Simulation summary

crystal, space group, theory, result
tetragonal Ca8Zn3CoSi8O28, "P-4, tetragonal", r²SCAN+U, ΔE to next VB (same spin) 0.22 eV; energy separation between the spin-up and spin-down valence-band maxima 0.84 eV
orthorhombic TiF3 (titanium(III) fluoride), "Cmmm, orthorhombic", r²SCAN+U, ΔE to next VB (same spin) 0.30 eV
monoclinic CsLiCoBr4, "P2_1/m, monoclinic", r²SCAN+U+rVV10, ΔE to next VB (same spin) 0.30 eV
trigonal Sr3Mn2ZrO9, "P-3m1, trigonal", r²SCAN+U, ΔE to next VB (same spin) 0.01 eV
monoclinic C4H12Br4CuN2, "C2/c, monoclinic", r²SCAN+rVV10, ΔE to next VB (same spin) 0.01 eV
scheelite-type terbium chromate(V), -, r²SCAN+U, ΔE to next VB (same spin) 1.50 eV
monoclinic ZnCrO(PO4), "C2/c, monoclinic", r²SCAN+U, ΔE to next VB (same spin) 0.00 eV
Cs2ReF7, C2/c, r2SCAN, ΔE to next VB (same spin) 0.00 eV; energy separation between the spin-up and spin-down valence-band maxima 2.53 eV
hexagonal CrP3O9 (chromium metaphosphate), "P-6c2, hexagonal", r²SCAN+U, ΔE to next VB (same spin) 0.00 eV
monoclinic Li2Fe(AsO4)(CO3), "P2_1/m, monoclinic", r²SCAN+U, ΔE to next VB (same spin) 0.01 eV
rhombohedral YBi2FeO6, "R3, rhombohedral", r²SCAN+U, ΔE to next VB (same spin) 0.02 eV
monoclinic CsCrP2Se3S4, "C2, monoclinic", r²SCAN+rVV10, ΔE to next VB (same spin) 0.14 eV